* CCOH(ads) → CCO(ads) + H(ads) on the Ru(10-15) surface: optB88-vdW//rev-vdW-DF2 (remark: not checked against measurements) ΔE_r (each adsorbed species calculated separately) -0.36 eV
* reaction star-C4* → CCC* + C* on Al/Co-terminated CoAl(110), star-C4: three bare carbon atoms around a fourth: optB88-vdW//rev-vdW-DF2 (remark: not checked against measurements; the program warned about an electronic state) ΔE_r (each adsorbed species calculated separately) -1.24 eV
* the reaction SiClCH3* → SiCH3* + Cl* on Si-terminated MnP-type RhSi(011) (axes b < a < c): optB88-vdW//rev-vdW-DF2 (remark: not checked against measurements) ΔE_r (each adsorbed species calculated separately) -0.01 eV
* a-SiO2 with an OH site density of 4.1 sites/nm², reaction O-H* + SiH(NMe2)3 → O-SiH(NMe2)2* + HNMe2 (SiH(NMe2)3 = tris(dimethylamino)silane) at a full inhibitor layer of (dimethylamino)trimethylsilane (bound by SiMe3(NMe2) + H* → SiC3H9* + C2H7N; 2.8 per nm²), less one molecule per cell,, 1.45 nm² periodic slab model: ωB97M-V//r²SCAN+rVV10 (remark: not checked against measurements; one patch of a glass that a learned potential made; the slab has a lower form) reaction energy including product desorption, relative to the separated reactants -0.97 eV
* otherwise pristine Si(001)-2×1 surface except for one Ge atom located just underneath the site, reaction Cl* + H* → HCl(g) (recombinative desorption) at the two atoms of one dimer (Si-Cl and Si-H), 2.36 nm² simulation cell: HSE06-D3(BJ)//r²SCAN+rVV10 (remark: not checked against measurements) reaction energy to the separated products 2.85 eV, reaction energy ΔE before by-product desorption, products adsorbed 2.78 eV, energy cost of desorbing the gaseous product from the surface 0.07 eV
* CO* -> C* + O* on Si-terminated NiSi2(111): r²SCAN+rVV10//rev-vdW-DF2 (remark: not checked against measurements) ΔE_r (each adsorbed species calculated separately) 0.91 eV
* reaction of adsorbed cyclo[C(CHCH)CHCHCHCHCH] with adsorbed O to adsorbed cyclo[C(CHCH)CCHCHCHCH] and OH on Mo(321): r²SCAN+rVV10//rev-vdW-DF2 (remark: not checked against measurements) ΔE_r (each adsorbed species calculated separately) 0.65 eV
* CH3CHCH(ads) → CH3CCH(ads) + H(ads) on the Co(0001) surface: RPBE//rev-vdW-DF2 (remark: not checked against measurements) ΔE_r (each adsorbed species calculated separately) -0.59 eV
* otherwise hydrogen-terminated Si(001) 2x1 surface, reaction SnH3* → SnH* + H2(g) (elimination from an adsorbed fragment; the group's H leaves with one of its own H atoms) at the two atoms of one dimer (Si-SnH3 and Si-H), 2.36 nm² simulation cell: HSE06-D3(BJ)//r²SCAN+rVV10 (remark: not checked against measurements; the surface rearranged as it relaxed) reaction energy to the separated products 0.70 eV, reaction energy ΔE before by-product desorption, products adsorbed 0.60 eV, energy cost of desorbing the gaseous product from the surface 0.10 eV
* the reaction CH2CCHCCH* → CH2CCH* + CHC* on Al-terminated RuAl(100): RPBE//rev-vdW-DF2 (remark: not checked against measurements) ΔE_r (each adsorbed species calculated separately) 0.42 eV
* Rh(211): cyclo[C(CH2CH3)(O)CHCCHCH]* → cyclo[C(CH2CH3)(O)CCCHCH]* + H*: rev-vdW-DF2 (remark: not checked against measurements) ΔE_r (each adsorbed species calculated separately) -0.20 eV
* reaction TiCp(NH)Cl* → TiCpNCl* + H* on N/Ti-terminated TiN(100): optB88-vdW//rev-vdW-DF2 (remark: this method puts whole depositions too far uphill) ΔE_r (each adsorbed species calculated separately) 0.88 eV
* the reaction CH2NH* → CHNH* + H* on Si-terminated TaSi2(10-12): rev-vdW-DF2 (remark: not checked against measurements; the surface itself rearranges) ΔE_r (each adsorbed species calculated separately) 0.11 eV
* AlN(0001) with 3/4 ML NH2 and 1/4 ML NH3 on the top-layer Al atoms, reaction Ru(chd)(CO)3 → Ru(chd)(CO)2* + CO (Ru(chd)(CO)3 = tricarbonyl(1,3-cyclohexadiene)ruthenium), 1.00 nm² periodic slab model: r²SCAN+rVV10 (remark: not checked against measurements; the polar slab has an unscreened field) energy of the adsorbed products relative to the separated reactants 1.48 eV, reaction energy including product desorption, relative to the separated reactants 1.70 eV, reaction energy for desorption of the gaseous product 0.22 eV
* O elimination from cyclo[C(CH2CH3)(O)CHCHCHCH]* to give (EtCp)* + O* on Ni(111): rev-vdW-DF2 (remark: not checked against measurements) ΔE_r (each adsorbed species calculated separately) -1.01 eV
* a-Al2O3 with an OH site density of 7.2 sites/nm², reaction [C6H6N]* + AlMe2(OiPr) → Me* + [C6H6N]AlMe(OiPr) (AlMe2(OiPr) = isopropoxodimethylaluminium) at a full inhibitor layer of aniline (bound by aniline + OH* → C6H6N* + H2O; 4.5 per nm²), 1.11 nm² periodic slab model: optB88-vdW//r²SCAN+rVV10 (remark: not checked against measurements; one patch of a glass that a learned potential made; the slab has a lower form) energy of the adsorbed products relative to the separated reactants -0.36 eV, reaction energy including product desorption, relative to the separated reactants 0.69 eV
* decomposition CH2NC* → CHNC* + H* over Si-terminated IrSi(011), indexed with b < a < c: rev-vdW-DF2 (remark: not checked against measurements) ΔE_r (each adsorbed species calculated separately) 0.56 eV
* CH2CCH2* dissociation to CH2C* + CH2* on Si-terminated WSi2(112) (tetragonal phase): rev-vdW-DF2 (remark: not checked against measurements; the surface itself rearranges) ΔE_r (each adsorbed species calculated separately) -0.09 eV
* reaction Ni(tmeda)Cl* + AlH(CH3)2Cl* → NiH(tmeda)Cl* + Al(CH3)2Cl* on Al/Ni-terminated NiAl(110), tmeda: tetramethylethylenediamine: optB88-vdW//rev-vdW-DF2 (remark: this method puts whole depositions too far uphill) ΔE_r (each adsorbed species calculated separately) -0.71 eV
* Cl/NH-terminated β-Si3N4(0001) (6.0 Cl nm⁻², 6.0 NH nm⁻²), reaction Cl* + aniline → NHPh* + HCl, 1.50 nm² periodic slab model: r²SCAN+rVV10 (remark: not checked against measurements) energy of the adsorbed products relative to the separated reactants 0.08 eV, reaction energy including product desorption, relative to the separated reactants 0.39 eV, E(separated products) − E(separated reactants), with the surface annealed 0.27 eV, reaction energy for desorption of the gaseous product 0.31 eV
* fragmentation of surface-bound CCHCHCCHC into surface-bound CCHCHC and CHC on the Si-terminated (021) plane of C49-type TiSi2 (a shortest, b longest): RPBE//rev-vdW-DF2 (remark: not checked against measurements) ΔE_r (each adsorbed species calculated separately) 0.43 eV
* dissociative splitting of P2(ads) to 2 P(ads) over Si-terminated CoSi2 (111): RPBE//rev-vdW-DF2 (remark: not checked against measurements) ΔE_r (each adsorbed species calculated separately) 0.24 eV
* reaction CH3Cl* → CH3* + Cl* on Si-terminated ZrSi2(021) (axes c < a < b): rev-vdW-DF2 (remark: not checked against measurements) ΔE_r (each adsorbed species calculated separately) -2.41 eV
* the reaction AlCl3* → AlCl2* + Cl* on Al-terminated θ-CuAl2(001): rev-vdW-DF2 (remark: this method puts whole depositions too far uphill) ΔE_r (each adsorbed species calculated separately) 0.07 eV